Computed values

- La2Au3Ge (Fmmm): r2SCAN ε1 at 633 nm -2.0, ε2 at 633 nm 14